At the r2SCAN level, Pb2AlTaO6 (Pmm2) shows a volume per atom of 12.2 Å3/atom.
At the HSE06+D3(BJ) level, orthorhombic thallium(III) oxychloride (#59) shows a calculated bandgap energy of 1.95 eV.
At the PBEsol level, triclinic Zn<sub>2</sub>SnGePAs<sub>3</sub> (#1) (remark: doubtful: the gap is so narrow that the bands may be inverted) shows an orientationally averaged effective hole mass (harmonic average) of 0.065 m_0.
At the HSE06 level, orthorhombic Pb<sub>2</sub>IrRhN<sub>2</sub> (#47) shows a DOS within ~0.2 eV of E<sub>F</sub> of 0.302 states/eV per atom.
According to r2SCAN, Mg2Ir3Sb (P-3m1) (remark: doubtful: the average over energy may be far from the value at the Fermi level itself, and can even change the other way) has a DOS within ~0.2 eV of E<sub>F</sub> of 0.454 states/eV per atom.
According to MACE-MPA-0 (machine-learned potential), monoclinic Ba<sub>2</sub>Sc<sub>2</sub>O<sub>5</sub> (#12) has a volume per atom of 17.2 Å3/atom.
At the HISS level, tetragonal RuRh<sub>3</sub>Al<sub>4</sub> (#123) (at the lattice parameters of RuCo<sub>3</sub>Al<sub>4</sub>) shows a wavenumber of the lowest-lying optical phonon at the Brillouin zone centre (negative if imaginary) of 123.8 cm^-1.
At the PBEsol level, monoclinic Ag<sub>2</sub>Al<sub>2</sub>SSe<sub>3</sub> (#5) (+3.6% strain along [100], no Poisson relaxation) (remark: without LO-TO splitting) shows a highest optical phonon frequency at Γ of 381 cm^-1.